With DD-PBE0 on HSE06 geometries, we obtain for the N(P)-V(P) complex in zinc-blende InP (charge 0, spin 1/2, about C1 symmetry, nucleus: In with 3 P at 2.58 to 2.66 Å and 1 In at 3.24 Å, 4.24 Å from the atom with the most spin) (remark: this charge is never the stable one; the isotropic part lacks core polarization) an A_iso(¹¹⁵In) of 746 MHz and a b(¹¹⁵In) (A∥ = a + 2b) of 19.0 MHz. With transition-state theory on RPBE//r²SCAN+rVV10, we obtain for the etch step (*GeH)(*Si)2Si(OH) + HBr(g) → (*GeH)(*Si)2SiBr + H2O(g) (HBr replacing OH) on Si0.5Ge0.5(100), with OH on each dimer's Si and H on its Ge, on alternate sides of the row (at the Si that starts bonded to O at 1.66, Si at 2.35, Si at 2.36 and Ge at 2.47 Å, whose 1.66 Å bond breaks, 1.22 nm² cell) (remark: r2SCAN+rVV10 missed its lab check on barriers; one random arrangement of the alloy) a base-10 logarithm of the reaction rate in s⁻¹ per unoccupied site, starting from the gaseous reactant at 1 Torr and 25 °C of -11.3, a base-10 logarithm of the reaction rate in s⁻¹ per unoccupied site, starting from the gaseous reactant at 1 Torr and 250 °C of -5.4 and a base-10 logarithm of the reaction rate in s⁻¹ per unoccupied site, starting from the gaseous reactant at 1 Torr and 600 °C of -2.3. With r²SCAN, we obtain for the Ni(i) defect in Al3InP4 in P-43m (alloy with an ordered atomic arrangement) (remark: a lower state may be missing) a no. of unpaired e⁻ (charge +2) of 2, a no. of unpaired e⁻ (charge +1) of 1, a no. of unpaired e⁻ (charge 0) of 0.0, an on-site magnetic moment of Ni in the +2 charge state, integrated over the PAW sphere of 1.06 Bohr magnetons and an on-site magnetic moment of Ni in the +1 charge state, integrated over the PAW sphere of 0.65 Bohr magnetons. Calculations on an In atom (with a share of the trapped electrons; neighbours O at 2.05, 2.18, 2.50 and 2.50 Å; nearest metal In at 2.72 Å; 1.36 Å from the defect) at an O vacancy holding one H (charge -1; as H on metal; the missing O was bonded to 2 In and 2 Zn; nearest metals In at 1.4 Å, In at 2.3 Å, Zn at 2.4 Å, Zn at 3.1 Å and Zn at 3.1 Å) in amorphous In-Ga-Zn oxide (In:Ga:Zn = 2:1:3) with HSE06 on r²SCAN geometries (remark: such values missed their lab check, which had only other elements; a learned potential made the glass; it may ionize in a larger cell; metals trap two of the electrons, and in HSE06 such forms are almost never as stable as charge +1) yield a ¹¹⁵In NMR quadrupolar coupling parameter C_Q of -432 MHz and a η_Q of 0.84. With r²SCAN ΔSCF on r²SCAN+rVV10 geometries, we obtain for an N atom (bonded to H, N and C) of intact adsorbed benzotriazole on fluorinated m-HfO2(-111) slab with 18.3 F atoms per nm² of surface (areal coverage of 0.76 per square nanometer) (remark: not checked against measurements; the surface is metastable, as it has a lower form; a bond of the surface opens) a core-level N 1s binding-energy shift (relative to N bonded to H, C and N in gaseous benzotriazole) of 1.56 eV, an initial-state part of the N 1s shift (relative to N bonded to H, C and N in gaseous benzotriazole) of 2.76 eV and a final-state (screening) part of the N 1s shift (relative to N bonded to H, C and N in gaseous benzotriazole) of -1.20 eV. Calculations on an O-vacancy center plus extra H in the near-interface region of the Si4O5N2/Si(001) structure (0.6 Å into the a-Si4O5N2 from interface 1) with TASK (remark: one site in one model; the same calculation in HSE06 missed its lab check) yield a +1/0 CTL with respect to the VBM of Si of 0.11 eV and a 0/-1 CTL with respect to the VBM of Si of 0.29 eV. Calculations on the reaction Se-Se + HF → Se-F + H-Se of one molecule with one Se-Se bond in vitreous As2Se3 (at one 2.35 Å bond picked for a low transition state, for a low product and as typical, with the attacked Se bonded to 1 Se and 1 As, and the leaving Se to 1 Se and 1 As at an angle of 101° to the bond) with PBE0-D3(BJ) on r²SCAN+rVV10 geometries (remark: a learned potential made the glass) yield a theoretical electronic gap of the cell at k = 0 before the gas molecule enters of 2.53 eV and a theoretical zone-center band gap of the supercell with the intact molecule next to the reaction site of 2.49 eV. Calculations on an O atom (bonded to 3 In and 1 Ga; 3.95 Å from the defect) at an O vacancy holding two H (charge 0; as two H on metals; the missing O was bonded to 2 In and 1 Ga; nearest metals In at 1.8 Å, Ga at 2.0 Å, In at 2.9 Å, Zn at 3.1 Å and In at 3.3 Å) in non-crystalline In–Ga–Zn oxide with [In]:[Ga]:[Zn] = 3:1:1 with r²SCAN (remark: such values missed their lab check; a learned potential made the glass; includes a lasting rearrangement of the glass) yield a ¹⁷O quadrupole coupling constant (C_Q) of -2.31 MHz and a η_Q of 0.45. With r²SCAN+rVV10, we obtain for the etch step CH3F(g) → CH3 (on 1 Sb) + F (on 1 Ga) (CH3F breaking its C-F bond) on clean GaSb(110) surface (in-plane cell area of 1.58 nm²) (remark: charges from the smooth valence density) a Bader charge on the reacting Ga in the TS of 0.62 e, a Bader charge on the reacting C in the TS of 0.04 e and a Bader charge on the reacting F in the TS of -0.66 e. Calculations on P substituting for Ni at the coincidence interface of Pnma NiSi(010) with two sheets of graphene (one solute atom per 1.13 nm², matched at 4:21 surface cells, rotated by 12.6°, graphene strained by 2.4% and 1%) with r²SCAN+rVV10 (remark: the same calculation in r2SCAN missed its lab check; an idealized interface, with no sites tried inside the graphene) yield a Rice-Wang change in cleavage work per impurity atom (negative when embrittling), impurity left on the NiSi side of the cleaved interface of -0.73 eV and a segregation-induced change in W_sep per unit area (solute staying on the NiSi fracture surface) of -0.10 J m-2. Calculations on the reaction Cl(g) → Cl(surface) on Cl/Co(0001) with 4.8 Cl atoms nm⁻² adsorbed on the originally clean surface (cell area 0.63 nm²) with RPBE//r²SCAN+rVV10 (remark: r2SCAN+rVV10 missed its lab check) yield a cumulative average reaction energy up to this coverage, starting from zero of -3.15 eV. With ωB97X-D3(BJ), we obtain for gaseous TaCl4(hfac)⁺ (doublet, cation of: tetrachloro(hexafluoroacetylacetonato)tantalum) a zero-point vibrational energy (ZPVE) of 1.972 eV. Calculations on the S(C) defect in 4H-SiC in P6_3mc (4H polytype, charge +1, spin 1/2, on the hexagonal site of C, about Cs symmetry, nucleus: C with 4 Si at 1.88 to 1.89 Å, 3.56 Å from the atom with the most spin, mean of 2 alike) with HSE yield a carbon-13 contact hyperfine coupling of 23.6 MHz, a ¹³C anisotropic hyperfine parameter b (A∥ = a + 2b) of 0.19 MHz, a Voronoi spin population of the atom of 0.004 electrons and an atomic s spin population ρ_s (PAW sphere) of 0.003 electrons. Calculations on the Na(Pb) defect in galena (PbS) in Fm-3m with r²SCAN+rVV10 with HSE06 band edges (remark: this method missed its lab check) yield a most positive stable charge of 0.00 e and a minimum stable charge q_min of -1 e. With r²SCAN+rVV10//rev-vdW-DF2, we obtain for *Ru(CO)5 decomposition to *Ru(CO)4 + *CO over the Al-terminated (100) facet of RuAl already covered by 22.3 Ru adatoms per nm² (A = 1.61 nm²) (remark: the same calculation in rev-vdW-DF2 missed its lab check on clean surfaces' barriers; the program warned about an electronic state; an adsorbed state may be short-lived; it may split as it lands; the search may have missed a lower arrangement of the layer; no saddle was found on the path) a barrier along the proposed path, relative to the adsorbed reactant of 0.05 eV. Calculations on the densely packed B-step with triangular microfacets on the Ti termination of the (111) surface of TiN in Fm-3m (monolayer-high unreconstructed step from the (221) vicinal surface, terrace width 8.6 Å, most stable edge termination in PBEsol for μ midway between the elemental limits, lowest-coordinated edge atom Ti (CN 3), N excess of 0.67 atoms per step period over bulk plus terraces) with RPBE on rescaled PBEsol geometries (remark: the same calculation in r2SCAN+rVV10 missed its lab check; the unreconstructed terrace may be unstable against steps) yield a step-edge formation energy per repeat (Δμ at the centre of the window between the elemental limits) of -538 meV, a step line energy at the midpoint of the chemical potential range bounded by the pure elements of -177.9 meV/Å, a ledge energy per edge period in equilibrium with a pure titanium reservoir of 485 meV and a ledge energy per edge period in equilibrium with a pure nitrogen reservoir of -1561 meV. Calculations on rhenium cluster (n = 4) on a bare WC(0001) substrate with an tungsten-terminated surface (no chemical reaction with the support) with RPBE (remark: the same calculation in r2SCAN+rVV10 missed its lab check) yield an energy of the heaped or upright form relative to the flat-lying form of 1.51 eV. With r²SCAN-D4//ωB97X-D3(BJ), we obtain for the gas-phase dissociative electron attachment e⁻ + Zr(NMe2)3(OSiH3) → Zr(NMe2)2(OSiH3)⁻ + NMe2 (remark: not checked against measurements) a thermochemical threshold E_th(0 K) of 3.29 eV. With r²SCAN, we obtain for a Zn atom (bonded to 3 O; to 4 O without the defect; 2.25 Å from the defect) at an O vacancy with one H 3.7 Å away (charge -1; as H on metal; the missing O was bonded to 2 Ga and 1 Zn; the metals nearest to the vacant site are Zn at 1.4 Å, In at 1.9 Å, Zn at 2.3 Å, Ga at 3.0 Å and Zn at 3.3 Å) in non-crystalline In–Ga–Zn oxide with [In]:[Ga]:[Zn] = 1:1:2 (remark: not checked against measurements; a learned potential made the glass; metals trap two of the electrons, and in HSE06 such forms are almost never as stable as charge +1; without the cell's charged background, about 0.2 eV higher per unit of positive charge; with the core hole its sign may differ) a ΔE_B(Zn 1s, initial state) with respect to the pristine-film Zn average of 0.81 eV and an initial-state contribution to the Zn 1s binding energy shift, referenced to the same atom with no defect present of 1.37 eV. With HSE06 on r²SCAN+rVV10 geometries, we obtain for cation-deficient wurtzite Zn0.67Mg0.33O with 2.08% of cation sites vacant to compensate Ce on 2.08% of cation sites (zero external stress, single Zn30Mg16CeO48 SQS cell, lowest-lying free (unconstrained) switching path found, 48-f.u. cell) (remark: not checked against measurements; its saddle is one of uniform reversal) an energy barrier for polarization reversal of 63.5 meV per formula unit. With HSE, we obtain for the O(i)-O(i) complex in C-type Y2O3 (charge +1, spin 1/2, about C1 symmetry, nucleus: O with 4 Y at 2.22 to 2.35 Å, 2.95 Å from the atom with the most spin) an isotropic ¹⁷O HFCC of -2.29 MHz, a uniaxial hyperfine constant b of the oxygen-17 nucleus (A∥ = a + 2b) of -2.86 MHz, a ¹⁷O quadrupole coupling constant of 0.78 MHz, a quadrupolar asymmetry parameter η_Q of 0.29, a Voronoi spin population of the atom of 0.015 electrons and a PAW-sphere p spin population of the atom of 0.014 electrons. With ωB97X-D3(BJ), we obtain for the reactant complex of the gas-phase protolysis Rh(cod)Cp + HBr → Rh(cod)Br + CpH (singlet; cod: 1,5-cyclooctadiene) a r(Rh–C) of the scissile bond of 2.20 Å, a MBO(Rh–C) for the bond broken during the reaction of 1.87, a r(H–Br) of the scissile bond of 1.45 Å, a MBO(H–Br) for the bond broken during the reaction of 0.88, a distance between the Rh and Br atoms that become bonded in the reaction of 3.95 Å and a Mayer bond order of the Rh–Br bond formed in the reaction of 0.04. With r²SCAN+rVV10//rev-vdW-DF2, we obtain for the reaction HCHO* → HCO* + H* on Ru(0001) precovered with 9.8 CO per nm² (1.02 nm² cell) (remark: the same calculation in rev-vdW-DF2 missed its lab check on clean surfaces' barriers) an activation energy (E_a) relative to the adsorbed reactant state of 0.33 eV, a reverse reaction barrier with respect to separately adsorbed products of 0.73 eV and a transition-state energy relative to that on the clean surface, both referenced to the gas phase of 0.55 eV. Calculations on Ni at the coincidence interface of Rh(111) with bcc Ta(110) (Rh-site substitution (most open site), one solute atom every 0.75 nm², 6:5 lattice match of surface cells, rotated 19.5°, Ta under -0.4% and -2.4% strain) with r²SCAN (remark: not checked against measurements; an idealized interface, with no sites tried inside the Ta) yield a segregation energy ΔE_seg from a bulk Rh substitutional site (negative if bound) of 0.10 eV.